First-principles data

gas-phase reaction BMe2(StBu) → BMe2(SH) + Me2C=CH2 / transition-state theory on r2SCAN-D4//PBE0-D3(BJ) (remark: not checked against measurements) / log10 of the high-pressure-limit rate constant in s⁻¹ at 200 °C: -8.3 / log10 of the high-pressure-limit rate constant in s⁻¹ at 300 °C: -4.4 / log10 of the high-pressure-limit rate constant in s⁻¹ at 400 °C: -1.6
the gas-phase reaction PH2I → PH + HI / transition-state theory on PBE0-D3(BJ) (remark: not checked against measurements; the products need a change of spin) / log10 of the high-pressure-limit rate constant in s⁻¹ at 200 °C: -14.4 / log10 of the high-pressure-limit rate constant in s⁻¹ at 300 °C: -9.2 / log10 of the high-pressure-limit rate constant in s⁻¹ at 400 °C: -5.6